Computed values

LC-ωPBE-D3(BJ)/SMD//B3LYP-D4 run on wet-etch step in which HF in water breaks the Ga-P bond of the GaP cluster model Ga(OH)2(H2O)-PH2, 1 further explicit water, [etchant] = 1 M, path with the metal binding the incoming group first (remark: this method missed its lab check; includes the metal's uptake of water; the metal may hold too few waters) finished: free energy of the product complex with respect to the isolated reactants at 25 °C = -15.5 kJ mol⁻¹
PBE0-D3(BJ)/SMD//B3LYP-D4 run on reaction in which HCl cleaves the B–O bond of the borosilicate glass model fragment B(OH)2-OSi(OH)3 in an aqueous medium, associative reaction path, 1 M etchant as a preformed complex, 3 added explicit waters (remark: this method missed its lab check) finished: free energy of the product complex with respect to the isolated reactants at 25 °C = 56.1 kJ mol⁻¹
PBE0-D3(BJ)/SMD//B3LYP-D4 run on cleavage of SiH(NH2)2-H at its Si-H bond by the OH⁻ anion in water, a cluster model of hydrogen-rich nitride or polysilazane, microsolvated by 3 extra waters, 1 mol/L etchant, associative route (remark: this method missed its lab check) finished: free energy of the product complex with respect to the isolated reactants at 25 °C = -68.4 kJ mol⁻¹
r2SCAN-D4/SMD//B3LYP-D4 run on the aqueous oxidation of the Si-Si bond of Si(OH)2-Si on an edge of a ten-atom cage cut from silicon and capped with H, as on a (100) face (a cluster model of silicon) by H2O2 with F⁻, 3 further explicit waters, etchant at 1 mol/L, its parts already together, multistep oxidation (remark: this method missed its lab check) finished: free energy of the product complex with respect to the isolated reactants at 25 °C = -506.8 kJ mol⁻¹
r2SCAN-D4/SMD//B3LYP-D4 run on SiGe etching by aqueous OH⁻ plus N(CH3)4⁺ (cluster GeH(OH)2-SiH3, Ge-Si bond broken), associative reaction path, 1 M etchant as a preformed complex, 3 added explicit waters (remark: this method missed its lab check) finished: free energy of the product complex with respect to the isolated reactants at 25 °C = -25.2 kJ mol⁻¹
LC-ωPBE-D3(BJ)/SMD//B3LYP-D4 run on two-HF pathway for Si–N cleavage of the silicon nitride model cluster Si(NHSiH3)(NH2)2-NH2 in water, associative reaction path, 1 M etchant as a preformed complex, 3 added explicit waters (remark: this method missed its lab check) finished: free energy of the product complex with respect to the isolated reactants at 25 °C = -128.9 kJ mol⁻¹
r2SCAN-D4/SMD//B3LYP-D4 run on Si(OH)2F–OSi(OH)3 + H2O (aqueous Si–O cleavage, SiO2 cluster model), pure water, 6 explicit water molecules added, via the associative pathway (remark: this method missed its lab check) finished: free energy of the product complex with respect to the isolated reactants at 25 °C = 2.1 kJ mol⁻¹
LC-ωPBE-D3(BJ)/SMD//B3LYP-D4 run on Si–Si bond cleavage by aqueous NH2O⁻ at the (100)-like Si(OH)F-Si edge site of the H-terminated Si10 cage cluster, microsolvated by 3 extra waters, 1 mol/L etchant, associative route (remark: this method missed its lab check) finished: free energy of the product complex with respect to the isolated reactants at 25 °C = -94.2 kJ mol⁻¹
ωB97M-V/C-PCM//B3LYP-D4 run on Sn silicate Sn-O scission by H2O2(aq) (cluster model SnF3-OSi(OH)3, no O-O scission), 3 additional explicit H₂O, etchant at 1 mol L⁻¹, path starting with binding of the new group at the metal center (remark: this method missed its lab check; includes the metal's uptake of water; the metal may hold too few waters; forms with a further bridge, which can be much lower, were left out) finished: free energy of the product complex with respect to the isolated reactants at 25 °C = -96.8 kJ mol⁻¹
ωB97M-V/C-PCM//B3LYP-D4 run on wet-etch step in which H3PO4 in water breaks the Ga-As bond of the GaAs cluster model Ga(OH)2(H2O)-AsH2, 3 additional explicit H₂O, etchant at 1 mol L⁻¹, path starting with binding of the new group at the metal center (remark: this method missed its lab check; includes the metal's uptake of water; the metal may hold too few waters) finished: free energy of the product complex with respect to the isolated reactants at 25 °C = -8.9 kJ mol⁻¹
r2SCAN-D4/SMD//B3LYP-D4 run on NH2O⁻-induced Si–H bond rupture in Si(SiH3)(OH)2-H (a molecular model of silicon) in aqueous media, microsolvated by 3 extra waters, 1 mol/L etchant, associative route (remark: this method missed its lab check) finished: free energy of the product complex with respect to the isolated reactants at 25 °C = -103.4 kJ mol⁻¹
ωB97M-V/C-PCM//B3LYP-D4 run on Ge–H bond oxidation in GeH(GeH3)2-H (germanium cluster model) by aqueous Cl2, single-step oxidation in 1 M etchant, 3 extra water molecules treated explicitly (remark: this method missed its lab check) finished: free energy of the product complex with respect to the isolated reactants at 25 °C = -262.1 kJ mol⁻¹